crystal; case; method; remark; result
amorphous indium-gallium oxide (2:1 In:Ga); O atom (bonded to 4 In at 2.10 to 2.33 Å), defect-free, melt-quenched sample 3; r²SCAN with semicore states; "such values missed their lab check; a learned potential made the glass"; ¹⁷O quadrupole coupling C_Q (eQV_zz/h) 2.74 MHz
amorphous indium-zinc oxide (5:1 In:Zn); O atom (bonded to 4 In at 2.10 to 2.27 Å), defect-free, melt-quenched sample 4; r²SCAN with semicore states; "such values missed their lab check; a learned potential made the glass"; ¹⁷O quadrupole coupling C_Q (eQV_zz/h) 2.47 MHz
amorphous phase of In-Ga-Zn-O with 3:2:1 cation stoichiometry; "O atom (bonded to 2 In and 1 Ga; 3.02 Å from the defect) at an O vacancy (charge +2; the missing O was bonded to 4 In; nearest metals In at 2.3 Å, In at 2.4 Å, In at 2.6 Å, In at 2.7 Å and Ga at 3.3 Å)"; HSE06 on r²SCAN geometries; "such values missed their lab check; a learned potential made the glass; the structure isn't a minimum in HSE06"; ¹⁷O quadrupole coupling C_Q (eQV_zz/h) 5.39 MHz
amorphous In-Zn oxide (In:Zn = 2:1); O atom (bonded to 3 In at 2.03 to 2.20 Å), defect-free, quenched sample 5; r²SCAN with semicore states; "such values missed their lab check; a learned potential made the glass"; ¹⁷O quadrupole coupling C_Q (eQV_zz/h) 3.65 MHz
amorphous phase of In-Ga-Zn-O with 10:1:1 cation stoichiometry; "O atom (bonded to 2 In and 1 Ga; 2.75 Å from the defect) at interstitial H (charge +1; as a hydroxyl; nearest metals Zn at 2.5 Å, In at 2.7 Å, In at 2.8 Å, In at 2.8 Å and In at 3.4 Å)"; DFT (r2SCAN); "such values missed their lab check; a learned potential made the glass"; "¹⁷O quadrupole coupling C_Q (eQV_zz/h) 4.84 MHz; asymmetry parameter of the nuclear quadrupole interaction 0.47"
amorphous In-Ga-Zn oxide (In:Ga:Zn = 4:1:1); "O atom (bonded to 3 In and 1 Zn; 3.95 Å from the defect) at an O vacancy with one H 4.1 Å away (charge -1; as H on metal; the missing O was bonded to 3 In and 1 Ga; the metals nearest to the vacant site are In at 1.6 Å, In at 1.7 Å, In at 2.5 Å, In at 3.3 Å and In at 3.4 Å)"; DFT (r2SCAN); "such values missed their lab check; a learned potential made the glass; it may ionize in a larger cell; metals trap two of the electrons, and in HSE06 such forms are almost never as stable as charge +1"; "¹⁷O quadrupole coupling C_Q (eQV_zz/h) 3.07 MHz; asymmetry parameter of the nuclear quadrupole interaction 0.49"
amorphous In-Ga oxide (In:Ga = 1:2); O atom (bonded to 2 In and 1 Ga at 1.79 to 2.11 Å), defect-free, quenched sample 5; r²SCAN with semicore states; "such values missed their lab check; a learned potential made the glass"; ¹⁷O quadrupole coupling C_Q (eQV_zz/h) 3.68 MHz
amorphous gallium-zinc oxide (2:1 Ga:Zn); "O atom (bonded to 3 Ga and 1 Zn; to 2 Ga and 1 Zn without the defect; 3.51 Å from the defect) at an O vacancy (charge +2; the missing O was bonded to 2 Ga and 1 Zn; nearest metals Zn at 2.2 Å, Ga at 2.9 Å, Ga at 3.4 Å, Ga at 3.4 Å and Zn at 3.4 Å)"; DFT (r2SCAN); "such values missed their lab check; a learned potential made the glass; includes a lasting rearrangement of the glass"; "¹⁷O quadrupole coupling C_Q (eQV_zz/h) 2.32 MHz; asymmetry parameter of the nuclear quadrupole interaction 0.54"
amorphous phase of In-Ga-Zn-O with 3:1:1 cation stoichiometry; "O atom (bonded to 3 In; 3.56 Å from the defect) at an O vacancy (charge +2; the missing O was bonded to 1 In and 2 Ga; nearest metals Ga at 2.1 Å, Ga at 2.2 Å, In at 2.8 Å, In at 3.4 Å and In at 3.5 Å)"; LAK on r²SCAN geometries; "such values missed their lab check; a learned potential made the glass"; ¹⁷O quadrupole coupling C_Q (eQV_zz/h) 3.82 MHz
glassy In2O3; O atom (bonded to 4 In at 2.06 to 2.35 Å), defect-free, melt-quenched sample 6; r²SCAN with semicore states; "such values missed their lab check; a learned potential made the glass"; ¹⁷O quadrupole coupling C_Q (eQV_zz/h) 2.20 MHz
amorphous indium-gallium oxide (3:1 In:Ga); O atom (bonded to 3 In at 2.00 to 2.13 Å), defect-free, melt-quenched sample 6; LAK on r²SCAN geometries; "such values missed their lab check; a learned potential made the glass"; ¹⁷O quadrupole coupling C_Q (eQV_zz/h) 4.41 MHz
amorphous indium-zinc oxide (1:5 In:Zn); "O atom (bonded to 1 In and 3 Zn; 3.55 Å from the defect) at an O vacancy holding one H (charge +1; as H on metal; the missing O was bonded to 2 In and 1 Zn; nearest metals Zn at 2.0 Å, In at 2.1 Å, In at 2.5 Å, Zn at 2.8 Å and Zn at 3.2 Å)"; LAK on r²SCAN geometries; "such values missed their lab check; a learned potential made the glass"; ¹⁷O quadrupole coupling C_Q (eQV_zz/h) 1.14 MHz
amorphous indium-zinc oxide (1:2 In:Zn); O atom (bonded to 2 In and 2 Zn at 1.99 to 2.11 Å), defect-free, melt-quenched sample 6; r²SCAN with semicore states; "such values missed their lab check; a learned potential made the glass; the sign means little, as η is near 1"; ¹⁷O quadrupole coupling C_Q (eQV_zz/h) 2.61 MHz
amorphous Ga-Zn oxide (Ga:Zn = 1:2); "O atom (bonded to 4 Zn; 3.99 Å from the defect) at interstitial H (charge -1; as H on metal; nearest metals Zn at 1.6 Å, Zn at 1.7 Å, Ga at 2.5 Å, Zn at 2.9 Å and Zn at 2.9 Å)"; HSE06 on r²SCAN geometries; "such values missed their lab check; a learned potential made the glass; usually not the lowest form at this charge; includes a lasting rearrangement of the glass"; ¹⁷O quadrupole coupling C_Q (eQV_zz/h) 2.55 MHz
amorphous In-Ga-Zn oxide (In:Ga:Zn = 2:3:1); O atom (bonded to 1 In and 2 Ga at 1.84 to 2.29 Å), defect-free, quenched sample 7; r²SCAN with semicore states; "such values missed their lab check; a learned potential made the glass"; ¹⁷O quadrupole coupling C_Q (eQV_zz/h) 5.61 MHz
amorphous In-Ga-Zn oxide (In:Ga:Zn = 1:4:1); "O atom (bonded to 3 In and 1 Ga; 2.94 Å from the defect) at interstitial H (charge -1; as a hydroxyl; nearest metals Ga at 2.5 Å, Zn at 2.7 Å, In at 2.7 Å, Ga at 3.0 Å and In at 3.0 Å)"; HSE06 on r²SCAN geometries; "such values missed their lab check; a learned potential made the glass; it may ionize in a larger cell; metals trap two of the electrons, and in HSE06 such forms are almost never as stable as charge +1; includes a lasting rearrangement of the glass"; ¹⁷O quadrupole coupling C_Q (eQV_zz/h) -2.43 MHz
amorphous indium-gallium oxide (1:5 In:Ga); O atom (bonded to 1 In and 2 Ga at 1.80 to 2.34 Å), defect-free, melt-quenched sample 3; r²SCAN with semicore states; "such values missed their lab check; a learned potential made the glass"; ¹⁷O quadrupole coupling C_Q (eQV_zz/h) 6.21 MHz
amorphous phase of In-Ga-Zn-O with 1:3:6 cation stoichiometry; "O atom (bonded to 1 In, 1 Ga and 2 Zn; to 1 Ga and 2 Zn without the defect; 3.29 Å from the defect) at interstitial H (charge +1; as a hydroxyl; nearest metals Ga at 2.2 Å, Zn at 2.3 Å, Zn at 2.3 Å, Zn at 2.7 Å and Zn at 2.8 Å)"; HSE06 on r²SCAN geometries; "such values missed their lab check; a learned potential made the glass; includes a lasting rearrangement of the glass"; ¹⁷O quadrupole coupling C_Q (eQV_zz/h) -2.26 MHz
non-crystalline InGaZnO4 formed by cooling at 3 kelvin per picosecond; "O atom (bonded to 1 Ga and 2 Zn; to 2 Ga and 2 Zn without the defect; 3.71 Å from the defect) at an O vacancy holding two H (charge +2; as one H on metal and a hydroxyl; the missing O was bonded to 2 In and 2 Zn; nearest metals In at 2.1 Å, In at 2.1 Å, Zn at 2.2 Å, Zn at 2.5 Å and Ga at 3.4 Å)"; DFT (r2SCAN); "such values missed their lab check; a learned potential made the glass"; "¹⁷O quadrupole coupling C_Q (eQV_zz/h) 4.65 MHz; asymmetry parameter of the nuclear quadrupole interaction 0.37"
amorphous phase of In-Ga-Zn-O with 4:2:3 cation stoichiometry; "O atom (bonded to 1 In and 3 Zn; 3.09 Å from the defect) at interstitial H (charge -1; as H on metal; nearest metals Zn at 1.6 Å, In at 2.0 Å, Zn at 2.7 Å, Zn at 2.8 Å and Zn at 3.1 Å)"; DFT (r2SCAN); "such values missed their lab check; a learned potential made the glass; usually not the lowest form at this charge; includes a lasting rearrangement of the glass"; "¹⁷O quadrupole coupling C_Q (eQV_zz/h) 2.89 MHz; asymmetry parameter of the nuclear quadrupole interaction 0.57"
amorphous indium-gallium oxide (1:1 In:Ga); "O atom (bonded to 2 In and 1 Ga; 2.39 Å from the defect) at an O vacancy holding one H (charge -1; as H on metal; the missing O was bonded to 3 In and 1 Ga; nearest metals Ga at 1.5 Å, In at 2.4 Å, In at 2.4 Å, In at 2.5 Å and Ga at 3.6 Å)"; LAK on r²SCAN geometries; "such values missed their lab check; a learned potential made the glass; it may ionize in a larger cell; metals trap two of the electrons, and in HSE06 such forms are almost never as stable as charge +1"; ¹⁷O quadrupole coupling C_Q (eQV_zz/h) 5.08 MHz
amorphous phase of In-Ga-Zn-O with 1:3:2 cation stoichiometry; "O atom (bonded to 1 In, 1 Ga and 2 Zn; 2.83 Å from the defect) at an O vacancy (charge 0; the missing O was bonded to 2 Ga and 1 Zn; nearest metals Ga at 1.5 Å, Ga at 1.5 Å, Zn at 2.0 Å, Ga at 2.9 Å and Zn at 3.5 Å)"; LAK on r²SCAN geometries; "such values missed their lab check; a learned potential made the glass"; ¹⁷O quadrupole coupling C_Q (eQV_zz/h) 3.84 MHz
amorphous phase of In-Ga-Zn-O with 1:2:1 cation stoichiometry; "O atom (bonded to 2 In and 1 Ga; 3.83 Å from the defect) at interstitial H (charge -1; as a hydroxyl; nearest metals Ga at 2.3 Å, Ga at 2.3 Å, Zn at 2.8 Å, Zn at 3.0 Å and In at 3.0 Å)"; LAK on r²SCAN geometries; "such values missed their lab check; a learned potential made the glass; metals trap two of the electrons, and in HSE06 such forms are almost never as stable as charge +1; includes a lasting rearrangement of the glass"; ¹⁷O quadrupole coupling C_Q (eQV_zz/h) 3.61 MHz
amorphous gallium-zinc oxide (5:1 Ga:Zn); "O atom (bonded to 3 Ga; 3.89 Å from the defect) at interstitial H (charge -1; as a hydroxyl; nearest metals Zn at 2.5 Å, Ga at 2.5 Å, Ga at 2.5 Å, Ga at 2.6 Å and Ga at 2.8 Å)"; HSE06 on r²SCAN geometries; "such values missed their lab check; a learned potential made the glass; metals trap two of the electrons; includes a lasting rearrangement of the glass"; ¹⁷O quadrupole coupling C_Q (eQV_zz/h) 6.12 MHz
amorphous indium-zinc oxide (1:1 In:Zn); "O atom (bonded to 2 In and 2 Zn; 2.79 Å from the defect) at interstitial H (charge -1; as H on metal; nearest metals Zn at 1.7 Å, Zn at 1.7 Å, Zn at 2.1 Å, In at 3.4 Å and Zn at 3.5 Å)"; LAK on r²SCAN geometries; "such values missed their lab check; a learned potential made the glass; usually not the lowest form at this charge; includes a lasting rearrangement of the glass"; ¹⁷O quadrupole coupling C_Q (eQV_zz/h) 3.21 MHz
amorphous phase of In-Ga-Zn-O with 2:1:2 cation stoichiometry; "O atom (bonded to 1 In, 1 Ga and 2 Zn; 2.74 Å from the defect) at an O vacancy holding one H (charge -1; as H on metal; the missing O was bonded to 1 Ga and 3 Zn; nearest metals Zn at 1.7 Å, Ga at 2.1 Å, Zn at 2.5 Å, Zn at 2.8 Å and In at 2.8 Å)"; HSE06 on r²SCAN geometries; "such values missed their lab check; a learned potential made the glass; it may ionize in a larger cell; metals trap two of the electrons, and in HSE06 such forms are almost never as stable as charge +1"; ¹⁷O quadrupole coupling C_Q (eQV_zz/h) 2.62 MHz
glassy Ga2O3; "O atom (bonded to 3 Ga; 3.14 Å from the defect) at interstitial H (charge +1; as a hydroxyl; nearest metals Ga at 2.4 Å, Ga at 2.5 Å, Ga at 3.0 Å, Ga at 3.1 Å and Ga at 3.2 Å)"; HSE06 on r²SCAN geometries; "such values missed their lab check; a learned potential made the glass"; ¹⁷O quadrupole coupling C_Q (eQV_zz/h) 6.17 MHz
amorphous phase of In-Ga-Zn-O with 5:1:3 cation stoichiometry; "O atom (bonded to 2 In and 1 Ga; 2.45 Å from the defect) at an O vacancy holding two H (charge 0; as two H on metals; the missing O was bonded to 2 In, 1 Ga and 1 Zn; nearest metals Zn at 2.1 Å, Ga at 2.1 Å, In at 2.2 Å, In at 2.3 Å and In at 3.4 Å)"; LAK on r²SCAN geometries; "such values missed their lab check; a learned potential made the glass"; ¹⁷O quadrupole coupling C_Q (eQV_zz/h) 4.19 MHz
amorphous gallium-zinc oxide (1:5 Ga:Zn); "O atom (bonded to 3 Ga; 2.89 Å from the defect) at an O vacancy holding one H (charge +1; as H on metal; the missing O was bonded to 1 Ga and 3 Zn; nearest metals Ga at 1.8 Å, Zn at 2.1 Å, Zn at 2.6 Å, Zn at 2.8 Å and Ga at 3.2 Å)"; LAK on r²SCAN geometries; "such values missed their lab check; a learned potential made the glass"; ¹⁷O quadrupole coupling C_Q (eQV_zz/h) 4.89 MHz
amorphous indium-zinc oxide (1:3 In:Zn); "O atom (bonded to 1 In and 3 Zn; 3.30 Å from the defect) at interstitial H (charge -1; as a hydroxyl; nearest metals In at 2.6 Å, Zn at 2.7 Å, In at 2.7 Å, Zn at 2.9 Å and Zn at 2.9 Å)"; HSE06 on r²SCAN geometries; "such values missed their lab check; a learned potential made the glass; it may ionize in a larger cell; metals trap two of the electrons, and in HSE06 such forms are almost never as stable as charge +1; includes a lasting rearrangement of the glass"; ¹⁷O quadrupole coupling C_Q (eQV_zz/h) 3.64 MHz
amorphous phase of In-Ga-Zn-O with 2:1:3 cation stoichiometry; "O atom (bonded to 2 In and 2 Zn; 3.20 Å from the defect) at an O vacancy with one H 3.6 Å away (charge -1; as H on metal; the missing O was bonded to 1 In, 2 Ga and 1 Zn; the metals nearest to the vacant site are Ga at 1.3 Å, In at 1.7 Å, Zn at 2.7 Å, Ga at 3.1 Å and Zn at 3.3 Å)"; DFT (r2SCAN); "such values missed their lab check; a learned potential made the glass; metals trap two of the electrons, and in HSE06 such forms are almost never as stable as charge +1"; "¹⁷O quadrupole coupling C_Q (eQV_zz/h) 2.96 MHz; asymmetry parameter of the nuclear quadrupole interaction 0.59"
amorphous gallium-zinc oxide (1:1 Ga:Zn); "O atom (bonded to 3 Ga; 2.75 Å from the defect) at interstitial H (charge -1; as H on metal; nearest metals Ga at 1.5 Å, Zn at 2.8 Å, Zn at 2.9 Å, Ga at 3.1 Å and Ga at 3.2 Å)"; DFT (r2SCAN); "such values missed their lab check; a learned potential made the glass; usually not the lowest form at this charge"; "¹⁷O quadrupole coupling C_Q (eQV_zz/h) 5.99 MHz; asymmetry parameter of the nuclear quadrupole interaction 0.15"